- NaBaAgHfS4 [I-4, No. 82]: DFT (PBEsol) directionally averaged hole effective mass (harmonic mean) 0.825 m₀, elastic stiffness c11 70.64 GPa, elastic stiffness c12 44.03 GPa, elastic stiffness c13 26.42 GPa, elastic stiffness c33 52.19 GPa
- Mn-Ni-Ir compound Mn4NiIr3 [I4/mmm, No. 139]: hybrid DFT (HSE06) density of states within about 0.2 eV of the Fermi energy 0.396 states/eV per atom, spin polarization near the Fermi level 66.45 %, largest atomic spin magnetic moment 3.924 μB
- Cu2Ge3Se5 [R-3m]: DFT (r2SCAN) theoretical density 6.348 g/cm^3, average nearest-neighbor distance 2.657 Å, a-axis lattice constant 3.802 Å, lattice parameter c 46.38 Å, Cu-site bond length averaged over the 6 nearest neighbours 2.616 Å
- AgAu3Ga4O8 (silver gold gallium oxide) [R-3m, No. 166]: hybrid DFT (HSE06) calculated lowest direct band-gap energy E_dir 1.268 eV
- C10H12N2O8Se2 [P-1, No. 2], keeping the C10H12N2O8S2 lattice: HSE06+D3 calculated band gap 5.2 eV
- Ru-Fe-Ga compound RuFe3Ga4 [P4/mmm, No. 123]: DFT (PBEsol) formation energy per atom -0.2 eV/atom
- Ca-Ni-In compound Ca3Ni8In [R3m, No. 160], under 20 GPa: DFT (PBEsol) atomic volume 13 Å³ per atom
- La2Al4Si4ON [P4/mmm, No. 123]: DFT (r2SCAN) (remark: doubtful: it relaxed to a cell whose proportions differ from the given one's by over 8%) density of states within about 0.4 eV of the Fermi energy 0.521 states/eV per atom